DFT results

With r²SCAN+rVV10, we obtain for tricarbonyl(trimethylenemethane)ruthenium adsorbed on a full inhibitor layer of tris(dimethylamino)(methyl)silane (bound by SiMe(NMe2)3 + H* → SiC5H15N2* + C2H7N; 0.7 per nm²) on methylated amorphous SiO2 as a model for SiOCH, with 2.8 Si–CH3 nm⁻² and 1.4 OH nm⁻² (1.45 nm² surface unit cell) (remark: not checked against measurements; one patch of a glass that a learned potential made; the slab may have a lower form) a molecular adsorption energy (negative if bound) of -0.56 eV.